First-principles data

| Compound | Case | Theory | Remark | Result |
|---|---|---|---|---|
| hydroxylated (101) face of α-cristobalite SiO2 with 4.9 OH nm⁻² present as single silanols | band of the bend of OH bonded to Si (the 2nd highest in wavenumber of 3 such; one mode per cell) at the reacting site after the step O-H* + HfCp(NMe2)3 → O-Hf(C5H5)(NMe2)2* + HNMe2, 1.6 nm² surface cell | PBEsol | not checked against measurements; the product may have lower forms; rough, from few k-points | IR intensity per cell summed over both in-plane directions 3.8 km/mol |
| (110)-oriented silicon with hydrogen surface termination outside the reaction site | band of the bend of SiH bonded to three Si (4 modes per cell) at the reacting site before the step SiH2Cl2(g) → SiHCl2* + H* (at two bonded surface atoms (bare Si and bare Si)), 1.3 nm² surface cell | r²SCAN+rVV10 | not checked against measurements; this method's intensities are noisy on Si and Ge, and weak ones by twofold or more | infrared intensity per cell for polarization perpendicular to the surface 2.5 km/mol |